Computed values

Within PET-OMat-S (machine-learned potential), Ga8RhSe7 in C2/m (closely spaced dopants) (remark: doubtful: it includes the strain energy of another functional's geometry) is found to have a pair interaction energy (negative = attractive) of -1.140 eV.
Ag5SnP2Se8 in P1 (middle pair) was studied in DFT (r2SCAN) (remark: doubtful: the reference from which the result counts may be unsound), where its pair interaction energy (negative = attractive) equals -0.624 eV.
Ti13Mo13Si2C24 in R3 (closely spaced dopants) was studied in HISS (remark: doubtful: it includes the strain energy of another functional's geometry), where its pair interaction energy (negative = attractive) equals -3.569 eV.
Sc8TiC6 in P1 (closely spaced dopants) was studied in DFT (r2SCAN) (remark: doubtful: it includes the strain energy of another functional's geometry), where its pair interaction energy (negative = attractive) equals -0.051 eV.
Within DFT (PBEsol), BaRh4SO7 in Cm (middle pair) (remark: doubtful: the cells may differ in a second way, such as a distortion that only some of them made, so their differences needn't come from the stated change) is found to have a pair interaction energy (negative = attractive) of 0.212 eV.
Y4IrSi7 in P-6m2 (middle pair) was studied in hybrid DFT (HSE06) (remark: doubtful: it includes the strain energy of another functional's geometry), where its pair interaction energy (negative = attractive) equals 0.988 eV.
WAu9Sn2 in P1 (close pair) was studied in HISS (remark: doubtful: it includes the strain energy of another functional's geometry), where its pair interaction energy (negative = attractive) equals -1.906 eV.
Within GFN1-xTB (tight binding), Co3Ni2ZnSi9 in C2/c (distant dopant pair) (remark: doubtful: it includes the strain energy of another functional's geometry) is found to have a pair interaction energy (negative = attractive) of -0.252 eV.
Mg2Al4Ti2SO11 in P1 (middle pair) was studied in DFT (PBEsol) (remark: doubtful: the cells may differ in a second way, such as a distortion that only some of them made, so their differences needn't come from the stated change), where its pair interaction energy (negative = attractive) equals 0.168 eV.
Ta9Zn2Pd25 in C2 (far pair) was studied in rev-vdW-DF2 (remark: doubtful: it includes the strain energy of another functional's geometry), where its pair interaction energy (negative = attractive) equals 0.426 eV.
Within PET-OMat-S (machine-learned potential), Sc25Cd2N27 in Immm (closely spaced dopants) is found to have a pair interaction energy (negative = attractive) of 0.342 eV.
Within EAM (force field), Ti4TaW13 in Cm (middle pair) (remark: doubtful: the cells may differ in a second way, such as a distortion that only some of them made, so their differences needn't come from the stated change) is found to have a pair interaction energy (negative = attractive) of -0.031 eV.
Within BEEF-vdW, In6Se7S in R-3m (middle pair) (remark: doubtful: it includes the strain energy of another functional's geometry) is found to have a pair interaction energy (negative = attractive) of -0.020 eV.
W2Mo2Si6GeC9 in R3m (middle pair) was studied in DFT (r2SCAN) (remark: doubtful: the reference from which the result counts may be unsound), where its pair interaction energy (negative = attractive) equals -2.709 eV.
Within PET-OMat-S (machine-learned potential), Mg7PdC4 in Immm (closely spaced dopants) is found to have a pair interaction energy (negative = attractive) of -0.287 eV.
Sc3Ir6Al2Ga19 in P1 (middle pair) was studied in DFT (r2SCAN) (remark: doubtful: the cells may differ in a second way, such as a distortion that only some of them made, so their differences needn't come from the stated change), where its pair interaction energy (negative = attractive) equals -0.299 eV.